Simulation summary

film of Ir (111) on quartz-structured SiO2 (0001)
functional: r2SCAN+rVV10 with HSE06 band edges
electron injection barrier: 3.43 eV

Bi2Te3 (0001)/cubic ZnS (110)
functional: r2SCAN+rVV10 with HSE06 band edges
valence band offset of the film with respect to the substrate: 1.12 eV
conduction band offset of the film with respect to the substrate: -2.03 eV

Cu2GeS3 (010)/Cu2SiS3 (010), coincidence cell 2
functional: r2SCAN+rVV10 with HSE06 band edges
valence band offset of the film with respect to the substrate: 0.220 eV
conduction band offset of the film with respect to the substrate: -1.06 eV

Ti (0001) deposited on Ge (111), coincidence cell 2
functional: r2SCAN+rVV10 with HSE06 band edges
remark: this method failed a lab check: a barrier's change between two metals on one substrate
electron injection barrier: 0.721 eV
hole injection barrier: -0.0499 eV
measured: Ti on Ge: Schottky barrier for electrons 0.56 eV (n-type)

Fd-3m Ge(100) on I-42d CaGeN2(001)
functional: r2SCAN+rVV10
closest atomic contact across the interface: 1.83 angstrom

Co3W2Ge in P63/mmc, no. 194
functional: r²SCAN
ΔH_f: 0.04 eV/atom

cubic ZnS (110) covered by YScO3 (100)
functional: r2SCAN+rVV10
ideal work of separation: 1.22 J/m2
closest atomic contact across the interface: 1.99 angstrom
interface dipole potential: -1.16 eV

PtS2/GaS bilayer
functional: r2SCAN+rVV10
E_bind: 13.5 meV Å⁻²
interlayer spacing: 3.43 angstrom
interface dipole energy: 0.0872 eV